SCAN run on Pt2ZnGa2 (space group P-3m1) finished: computed band gap E_g = 0.0 eV
GW (G0W0@r²SCAN) run on β-SeO2 (space group Pmc2_1, No. 26), (001) in-plane biaxial strain of -1.6% finished: computed smallest valence-to-conduction band gap at the same k-point = 5.912 eV
DFT (LDA) run on stannite SnZnAg2S4, (110) in-plane biaxial strain of -0.5% finished: E(ε) − E(0) = 0.423 meV atom⁻¹, ⟨σ_∥⟩ (tension positive) = -0.546 GPa
MEAM (force field) run on NiMn2Cr (space group P4/mmm, No. 123), [100] axis strained uniaxially by +1.5% finished: average volume per atom = 12 A^3/atom
r²SCAN+SOC run on InHf3N4 (space group Pm-3m, No. 221) finished: average volume per atom = 12 A^3/atom
DFT (LDA) run on GaIn3N2Sb2 (space group Cm, No. 8) finished: formation energy = 0.0 eV per atom
DFT (PBEsol) run on Bi2Ba2O2TeS2 (space group C2/m, No. 12) finished: bulk modulus K = 29 GPa
HSE12s run on MgLaCu2 (space group Fm-3m) finished: density of states within about 0.2 eV of the Fermi energy = 0.809 states/eV per atom, mean magnitude of the group velocity on the Fermi surface = 4.457 10⁵ m/s